At the rev-vdW-DF2//r2SCAN+rVV10 level, HF adsorbate on non-crystalline SiO₂ with an areal density of 4.1 OH groups per nm² (0.69 intact molecules per nm²) (remark: the same calculation in r2SCAN+rVV10 missed its lab check; one small patch, and a learned potential made the glass; the surface is metastable, as it has a lower form) shows a binding energy to the surface (negative if bound) of -0.69 eV. According to HSE06-D3//r2SCAN+rVV10, Sn(NMe2)4 adsorbed on Si(100)-(2×1), with one Cl on each dimer atom (coverage 0.85 per nm², intact) (remark: not checked against measurements; the gap nearly closes, so it's sensitive to the cell and method; at best metastable, as a reacted form is lower in r2SCAN+rVV10) has a binding energy to the surface (negative if bound) of -0.62 eV.